Simulation summary

DFT-r2SCAN predicts that the (11-20) surface of SnGeSi (space group P3m1) (4.2 Å film, hydrogen-capped) has a calculated energy band gap of 2.15 eV.
DFT-HSE06 gives Bi3SbSeTe5 (space group Cm) a calculated energy band gap of 0.38 eV.
DFT-PBE gives the (010) surface of TiVO4 (space group Pmn21) (3.7 Å film) a calculated energy band gap of 0.00 eV.
DFT-PBEsol predicts that a (10-10) slab of titanium palladium germanide (TiPdGe) (space group P-62m) (3.8-Å-thick slab) has a calculated energy band gap of 0.00 eV.